Simulation summary

beryllium selenide(1 1 1) in F-43m, no. 216 (20.9 Å slab with stepped termination, surface cell a = 7.31 Å, b = 7.31 Å, γ = 60°, one of its two surfaces, Be site at depth 1.04 Å from the outermost atom) was studied in r²SCAN (remark: may depend on the slab's thickness), where its net Bader charge equals 1.63 e and its minimum Be-Se distance equals 2.183 angstrom.